Computed values

## rearranged form of bare monoclinic HfO2(001), after replacing 2.8 O per nm² by S, 1.05 nm² cell
r2SCAN+rVV10 results
back-bond scission count per cell: 0.0

## N-covered Al(111) at a coverage of 10.9 N atoms/nm², starting from the clean surface, 0.83 nm² cell
r2SCAN+rVV10 results
remark: a rebuilt layer, which a real surface needn't reach
back-bond scission count per cell: 9

## hydroxylated anatase TiO2 (001) surface, terminal OH density 4.7 nm⁻², following replacement of 3.1 OH nm⁻² by F, 1.28 nm² cell
r2SCAN+rVV10 results
remark: a rebuilt layer, which a real surface needn't reach
back-bond scission count per cell: 1

## HF-covered Si(100), 0.8 molecules/nm² adsorbed on the clean p(2×2) buckled-dimer reconstruction, 1.18 nm² cell
r2SCAN+rVV10 results
back-bond scission count per cell: 0.0

## initially bare Mo(110), after adsorbing 10.7 Cl per nm², 0.84 nm² cell
r2SCAN+rVV10 results
back-bond scission count per cell: 0.0

## α-Al2O3 (0001), hydroxylated to 15.3 bridging OH per nm², with 2.9 HF adsorbed per nm², 1.37 nm² cell
r2SCAN+rVV10 results
remark: a rebuilt layer, which a real surface needn't reach
back-bond scission count per cell: 8

## Cl-covered Cu(111) at a coverage of 6.1 Cl atoms/nm², starting from the clean surface, 0.66 nm² cell
r2SCAN+rVV10 results
back-bond scission count per cell: 0.0

## hydroxylated bixbyite In2O3(111) (3.4 bridging OH nm⁻²) after exchange of 1.1 OH nm⁻² for Br, 1.78 nm² cell
r2SCAN+rVV10 results
back-bond scission count per cell: 0.0

## initially bare β-Si3N4(10-10) surface at an adsorbed Cl coverage of 1.5 nm⁻², 1.32 nm² cell
r2SCAN+rVV10 results
remark: a rebuilt layer, which a real surface needn't reach
back-bond scission count per cell: 3

## initially clean amorphous InGaZnO4 after adsorption of 1.7 HBr/nm², 1.16 nm² cell
r2SCAN+rVV10 results
remark: a rebuilt layer, which a real surface needn't reach; one patch of a glass that a learned potential made
back-bond scission count per cell: 1

## initially adsorbate-free β-Ga2O3(010) surface in a rearranged configuration, at an adsorbed HF loading of 0.7/nm², 1.37 nm² cell
r2SCAN+rVV10 results
remark: a rebuilt layer, which a real surface needn't reach
back-bond scission count per cell: 2

## AlN(10-10), with one F on each top Al and one H on each top N, after replacing 2.2 N per nm² by 3 F each, 0.93 nm² cell
r2SCAN+rVV10 results
remark: a rebuilt layer, which a real surface needn't reach
back-bond scission count per cell: 1

## MgO(100) slab with 5.7 HCl per nm² adsorbed on its originally bare surface, 1.41 nm² cell
r2SCAN+rVV10 results
remark: a rebuilt layer, which a real surface needn't reach
back-bond scission count per cell: 10